Task: estimate the r²SCAN+rVV10 result for Sc5Ga2Sb (Cmcm).
Answer: net spin moment 0.00 Bohr magnetons per atom